Computed values

In$_{2}$AlPAs$_{2}$ [P3m1], substitutional Si impurity at the As site ($\mathrm{Si_{As}}$) (site 3 of 4), 1 in every 16 substituted
functional: MS-B86bl
remark: doubtful: the moment doesn't fit the electron count, so bands are partly filled on this k-mesh
net spin moment of the cell: 0.556 μB
largest spin moment on one atom: 0.073 μB